| formula | case | theory | remark | result |
|---|---|---|---|---|
| extra O atom at an interstitial site near the amorphous Al₂O₃/amorphous SiO₂ interface | depth of 5.5 Å in amorphous Al₂O₃ from interface 2, 1 O neighbor(s) in charge state +2, 2 Al neighbor(s) in charge state -2 | HISS | one site in one model; a metastable level in HSE06; includes a wider rearrangement of the stack; the defect moves or rebonds away from this site; not converged with the cell's size; its depth differs with its charge; the same calculation in HSE06 missed its lab check | (0/-1) charge transition level above the VBM of amorphous Al₂O₃ 3.46 eV |
| O interstitial near where Al₂O₃ meets the (0001) face of GaN | 0.0 Å into the GaN from interface 2, the N face, (000-1), of GaN against Al2O3, bonded to 3 Ga at charge +2, bonded to 3 Al at charge -2 | HSE | one site in one model; a metastable level; includes a wider rearrangement of the stack; the defect moves or rebonds away from this site; its depth differs with its charge; this method missed its lab check | (+1/0) charge transition level above the VBM of amorphous Al₂O₃ 2.39 eV; depth of the (+1/0) defect level below the conduction band edge of amorphous Al₂O₃ 3.04 eV |
| near-interface H interstitial in the o-Hf₀.₅Zr₀.₅O₂(100)/a-Al₂O₃ stack | 6.4 Å deep on the o-Hf₀.₅Zr₀.₅O₂ side of interface 1, +1 charge state bonded to 1 O, -1 charge state bonded to 1×Hf + 2×Zr | HSE | one site in one model; a metastable level; the H stays a proton, with its electrons on the stack's own atoms; this method missed its lab check | (0/-1) charge transition level above the VBM of amorphous Al₂O₃ 2.42 eV; depth of the (0/-1) defect level below the conduction band edge of amorphous Al₂O₃ 3.02 eV |